With PBEsol ΔSCF on HSE06 geometries, we obtain for a Hf atom (bonded to 1 H at 1.80 Å and 5 O at 2.05 to 2.31 Å; bonded to the added H; 1.0 Å into the amorphous HfO2 from the interface) at interstitial H (charge -1; 0.5 Å into the amorphous SiO2 from the interface) in a stack of amorphous SiO2 with an amorphous HfO2 overlayer (remark: atoms' shifts narrowly missed their lab check; one small model of the interface; includes a wider rearrangement of the stack; the frozen core made Hf's shifts 21% too large in test molecules) a Hf 4f CLS vs. mean BE inside defect-free a-HfO2 of -0.20 eV, an initial-state contribution to the Hf 4f core-level shift relative to the mean line position inside defect-free amorphous HfO2 of -0.29 eV and a core-hole screening part of the hafnium 4f XPS peak shift from the mean position inside the defect-free amorphous HfO2 layer of 0.09 eV.
Calculations on a Hf atom (bonded to 4 O at 1.94 to 2.08 Å and 1 F at 2.06 Å; bonded to the added F; 3.4 Å into the monoclinic HfO2(010) from the electrode's outer plane) at interstitial F (2.0 Å into the monoclinic HfO2(010) from the electrode's outer plane) in a stack of m-phase HfO2(010) film between TiN(001) contacts with PBEsol ΔSCF on r2SCAN geometries (remark: atoms' shifts narrowly missed their lab check; one small model of the interface; the stack has a lower, rebuilt form; includes a wider rearrangement of the stack; atoms move off their sites; without the defect, a final state screened by an electron from the metal, up to 1 eV under the poorly screened one; a final state screened by an electron from the metal, up to 1 eV under the poorly screened one; the frozen core made Hf's shifts 21% too large in test molecules) yield a XPS binding-energy shift of Hf 4f from the same atom's defect-free value of 1.05 eV, a Hf 4f ΔBE, initial-state part (with defect minus without, same atom) of 0.82 eV and a contribution of final-state screening to the hafnium 4f XPS shift compared with the same atom without the defect of 0.23 eV.